First-principles data

Ti3Co3Si2Ge (space group P-6, hexagonal) (-1% (0001) biaxial strain) was studied in PBE, where its average DOS within approximately ±0.2 eV of the Fermi level equals 0.730 states/eV per atom, its energy difference ΔE with respect to the unstrained lattice equals 2.177 meV/atom and its mean in-plane stress σ∥ (positive = tensile) equals -2.849 GPa. Within PBEsol, RuAl3 (space group P4/mmm, tetragonal) is found to have an average DOS within approximately ±0.2 eV of the Fermi level of 0.303 states/eV per atom. Within PBEsol, TaMoN2 (space group P-3m1) (on the lattice of VMoN2) is found to have an average DOS within approximately ±0.2 eV of the Fermi level of 0.333 states/eV per atom and an average band velocity magnitude at EF of 6.972 10⁵ m/s. PbCrSi (space group C2) was studied in SCAN, where its average DOS within approximately ±0.2 eV of the Fermi level equals 0.561 states/eV per atom, its spin polarisation in the vicinity of the Fermi level equals 1.22 % and its maximum local spin moment equals 3.098 μ_B. Sn2CGe (space group Pmm2) was studied in WC (remark: doubtful), where its average DOS within approximately ±0.2 eV of the Fermi level equals 0.317 states/eV per atom and its average band velocity magnitude at EF equals 7.148 10⁵ m/s. Pb2ZnS2Te (space group I4mm, tetragonal) (P = 1.5 GPa) was studied in LDA, where its average DOS within approximately ±0.2 eV of the Fermi level equals 0.203 states/eV per atom. PdCuNiSn (space group F-43m) (on the lattice of AgCuNiSn) was studied in LDA (VWN), where its average DOS within approximately ±0.2 eV of the Fermi level equals 0.530 states/eV per atom, its average band velocity magnitude at EF equals 6.738 10⁵ m/s and its maximum local spin moment equals 0.000 μ_B. Within r2SCAN, tungsten mononitride (space group P6_3/mmc, hexagonal) is found to have an average DOS within approximately ±0.2 eV of the Fermi level of 0.384 states/eV per atom and an average band velocity magnitude at EF of 8.303 10⁵ m/s. PdCuAuAl (space group F-43m, cubic) (P = 5 GPa) was studied in r2SCAN, where its average DOS within approximately ±0.2 eV of the Fermi level equals 0.293 states/eV per atom and its average band velocity magnitude at EF equals 11.84 10⁵ m/s. rutile NbO2 (space group P42/mnm) was studied in PBEsol, where its average DOS within approximately ±0.2 eV of the Fermi level equals 0.503 states/eV per atom. Mg5In (space group P-62m, hexagonal) (+1.5% uniaxial deformation along [0001]) was studied in SCAN, where its average DOS within approximately ±0.2 eV of the Fermi level equals 0.459 states/eV per atom. Nb2IrNiSi2 (space group R-3m, rhombohedral) was studied in vdW-DF-cx, where its average DOS within approximately ±0.2 eV of the Fermi level equals 0.434 states/eV per atom.